## the reaction H2O* → OH* + H* on Ir(111) precovered with 7.8 CO per nm², 1.03 nm² cell
optB88-vdW//rev-vdW-DF2 results
remark: not checked against measurements
ΔE_r (each adsorbed species calculated separately): 0.38 eV

## reaction Al(N(CH3)2)(dmap)* → Al(N(CH3)2)* + dmap* on Al/Cu-terminated θ-CuAl2(101), dmap: 1-dimethylamino-2-propoxide
rev-vdW-DF2 results
remark: this method puts whole depositions too far uphill
ΔE_r (each adsorbed species calculated separately): 0.41 eV

## reaction cyclo[CH2CHCHCHCHCH]* → C6H6* + H* on Al/Ru-terminated RuAl(110)
r2SCAN+rVV10//rev-vdW-DF2 results
remark: not checked against measurements; the slab's lower magnetic state isn't used
ΔE_r (each adsorbed species calculated separately): -0.67 eV

## reaction Co(iPr-amd)* + O* → Co* + CH3CH(CH3)NC(CH3)(O)NCH(CH3)CH3* on Co(0001), iPr-amd: N,N'-diisopropylacetamidinate
rev-vdW-DF2 results
remark: this method puts whole depositions too far uphill
ΔE_r (each adsorbed species calculated separately): 1.58 eV

## surface reaction NH2* + O* → NH* + OH* on the Si-terminated Mo5Si3(110) surface
optB88-vdW//rev-vdW-DF2 results
remark: not checked against measurements
ΔE_r (each adsorbed species calculated separately): 0.54 eV

## Si40O70 model of amorphous SiOₓ with x = 1.75, reaction Si-O + HCl → Si-Cl + H-O of one molecule with one Si-O bond, at one 1.64 Å bond picked for a low product, with the attacked Si bonded to 3 O and 1 Si, and the leaving O to 2 Si at an angle of 139° to the bond
r2SCAN on r2SCAN+rVV10 geometries results
remark: the same calculation in r2SCAN+rVV10 missed its lab check on reaction energies; the glass is a bond-switching model
ΔE_rxn (vs. free molecule + empty glass, negative = favourable): -0.07 eV

## hydroxylated anatase-phase TiO2 (001), terminal OH site density 4.7 per nm², reaction O-H* + Ti(OEt)4 → O-Ti(OEt)3* + EtOH (first ligand exchange), cell cross-section 1.28 nm² parallel to the surface
RPBE//r2SCAN+rVV10 results
remark: not checked against measurements; other bonds change too; the path is probably at a poor site
reaction energy with both reactants and products at infinite separation: -0.04 eV
E_des of the gaseous product: -0.60 eV

## Ge(110), with one F on each top Ge atom, etch step (*Ge)GeF3 + Cl2(g) → *GeCl + GeClF3(g) (Cl2 breaking the last Ge-Ge back bond; once the site has reacted with 2 F2), 1.36 nm² cell
ωB97M-V//r2SCAN+rVV10 results
remark: not checked against measurements
energy of the separated products relative to the separated reactants: -2.67 eV